Q: What does B3PW91 give for In3AlP2Sb2 (space group P3m1)?
A: The calculated E_gap is 0.57 eV.

Task: estimate the vdW-DF2 result for Ti5NbC2As2 (space group Amm2).
Answer: calculated E_gap 0.00 eV

Q: What does PBEsol+DMFT give for SrRu2Ga5 (space group Immm)?
A: The calculated E_gap is 0.00 eV.

Task: estimate the vdW-DF3-opt1 result for C6H10ClNPbS2 (space group P-1).
Answer: calculated E_gap 3.07 eV

Q: What does PBEsol+DMFT give for Mn3Fe2Co (space group Cm)?
A: The calculated E_gap is 0.00 eV.

Q: What does HSE give for Ru3Al2B2 (space group Cmmm)?
A: The calculated E_gap is 0.00 eV.

Task: estimate the HSE result for ScPb2TaO6 (space group P4/mbm) (uniaxial strain ε = -3% along [100]).
Answer: calculated E_gap 2.87 eV

Q: What does HSE06+D3(BJ) give for Ga7AlTe3Se5 (space group P3m1) (-1.5% biaxial strain in the (0001) plane)?
A: The calculated E_gap is 1.36 eV.

Task: estimate the HSE result for keatite (SiO2) (strained +2.4% in shear between [001] and [110]).
Answer: calculated E_gap 7.49 eV
When unstrained SiO2 (amorphous, fused silica) is measured, the band gap is 9.0 eV (298 K).

Task: estimate the GFN1-xTB (tight binding) result for Zr3TiSe8 (space group Cmmm) (uniaxial strain ε = +3% along [010]) (remark: doubtful: the gap is so narrow that the bands may be crossed or inverted).
Answer: calculated E_gap 0.02 eV

Task: estimate the GW (G0W0 from r2SCAN) result for RuO4 (space group C2/c) (under an applied pressure of 1 GPa).
Answer: calculated E_gap 5.30 eV

Task: estimate the SCAN result for a sheet of ZrSe3.
Answer: calculated E_gap 0.95 eV

Task: estimate the HSEsol result for Zr3Rh (space group Pm-3n) (fixed Nb3Rh cell).
Answer: calculated E_gap 0.00 eV
In experiments on unstrained Zr3Rh (phase not stated), the band gap is 0 eV (a metal, no gap).

Q: What does HSE give for BaLaTe2F (space group P4/nmm)?
A: The calculated E_gap is 0.45 eV.

Task: estimate the HSE result for Y3RuPb3Ge2 (space group P-62m) (on the lattice of Y3RuGa3Ge2).
Answer: calculated E_gap 0.00 eV

Task: estimate the DD-r2SCANH result for Sn6H16O4P2 (space group P-1).
Answer: calculated E_gap 3.78 eV

Q: What does HSEsol give for SnSi5N8 (space group F-43m)?
A: The calculated E_gap is 4.60 eV.

Task: estimate the HISS result for IrCu4Al5 (space group C2/m).
Answer: calculated E_gap 0.00 eV

Task: estimate the HSE result for InGaP2 (space group R3m) (R3m order with 12% unlike pairs).
Answer: calculated E_gap 1.52 eV
In the lab, Ga0.5In0.5P (alloy, F-43m) shows a band gap of 1.9 eV (298 K, direct, disordered, lattice-matched to GaAs, spectroscopic ellipsometry).

Q: What does evGW@r2SCAN give for Cu4Zr2Te5S (space group Cm) (+4.5% biaxial strain in (001), no Poisson relaxation)?
A: The calculated E_gap is 0.90 eV.

Task: estimate the GGA-PBEsol result for Ta3NbFe4Co4Ga4 (space group P-43m) (+1.5% biaxial strain in the (111) plane).
Answer: calculated E_gap 0.00 eV

Q: What does vdW-DF-C09 give for Na2Mg2AsP (space group P-4m2)?
A: The calculated E_gap is 1.33 eV.

Q: What does HISS give for Pb3O4 (space group Pbam)?
A: The calculated E_gap is 2.43 eV.
Measurements on Pb3O4 (red lead, P42/mbc) find a band gap of 2.14 eV.

Task: estimate the GGA-PBEsol result for Ir5Ni4 (space group I4/mmm) (fixed Co5Ni4 cell).
Answer: calculated E_gap 0.00 eV